Simulation summary

Calculations on CoRhW2 (#139) with DFT-r2SCAN yield a principal EFG component Vzz at the Rh site of -2.60 ×10²¹ V/m² and an EFG asymmetry parameter η at the Rh site of 0.00.
With r2SCAN + SOC, we obtain for B9HgRb2Se9 (#2) a valence-band spin-splitting energy of 0.00 meV, a valence-band spin-splitting coefficient α of 0.00 eV Å, a conduction band spin-splitting energy of 0.00 meV and a CB spin-splitting coefficient α of 0.00 eV Å.
Calculations on FeHf6Te2 (#189) with DFT-r2SCAN yield a ⟨V_Bader⟩(Hf) of 17.7 Å^3, a ⟨V_Bader⟩(Fe) of 20.1 Å^3 and a ⟨V_Bader⟩(Te) of 28.6 Å^3.
Calculations on Co2VZn (#123) with DFT-r2SCAN yield a CIELAB lightness L* of 80, a CIELAB a* (+ red, − green) of 1, a CIE b* of -1 and a chroma (C*ab) of 2.